FeMn$_{2}$Si (space group No. 139) by r²SCAN -> mean Bader basin volume V$_{Bader}$ of Mn 11.5 Å3, mean Bader basin volume V$_{Bader}$ of Fe 11.4 Å3, mean Bader basin volume V$_{Bader}$ of Si 14.2 Å3
Cl$_{3}$SrTl (space group No. 63) by r2SCAN+rVV10 -> mean Bader basin volume V$_{Bader}$ of Tl 30.9 Å3, mean Bader basin volume V$_{Bader}$ of Sr 18.5 Å3, mean Bader basin volume V$_{Bader}$ of Cl 33.9 Å3
Au$_{9}$BiCa$_{2}$ (space group No. 166) by r²SCAN -> mean Bader basin volume V$_{Bader}$ of Ca 13.9 Å3, mean Bader basin volume V$_{Bader}$ of Au 21.6 Å3, mean Bader basin volume V$_{Bader}$ of Bi 28.1 Å3
TcC3O3Cl (space group I-43m) by r2SCAN+rVV10 -> mean Bader basin volume V$_{Bader}$ of Tc 13.8 Å3, mean Bader basin volume V$_{Bader}$ of C 10.1 Å3, mean Bader basin volume V$_{Bader}$ of O 19.1 Å3, mean Bader basin volume V$_{Bader}$ of Cl 25.4 Å3
Ba$_{2}$S$_{5}$SnTe (space group No. 36) by r2SCAN+rVV10 -> mean Bader basin volume V$_{Bader}$ of Ba 26.8 Å3, mean Bader basin volume V$_{Bader}$ of Sn 19.8 Å3, mean Bader basin volume V$_{Bader}$ of Te 26.5 Å3, mean Bader basin volume V$_{Bader}$ of S 30.2 Å3
C$_{2}$H$_{8}$NCl (space group No. 11) by r2SCAN+rVV10 -> mean Bader basin volume V$_{Bader}$ of C 8.8 Å3, mean Bader basin volume V$_{Bader}$ of H 4.9 Å3, mean Bader basin volume V$_{Bader}$ of N 12.6 Å3, mean Bader basin volume V$_{Bader}$ of Cl 33.5 Å3
C$_{14}$H$_{32}$B$_{2}$MnO$_{18}$ (space group No. 2) by r2SCAN+rVV10 -> mean Bader basin volume V$_{Bader}$ of Mn 10.1 Å3, mean Bader basin volume V$_{Bader}$ of H 2.9 Å3, mean Bader basin volume V$_{Bader}$ of B 1.9 Å3, mean Bader basin volume V$_{Bader}$ of C 10.3 Å3, mean Bader basin volume V$_{Bader}$ of O 17.6 Å3
YCu3Ga2 (space group P63/mmc) by r²SCAN -> mean Bader basin volume V$_{Bader}$ of Y 16.3 Å3, mean Bader basin volume V$_{Bader}$ of Cu 14.7 Å3, mean Bader basin volume V$_{Bader}$ of Ga 17.8 Å3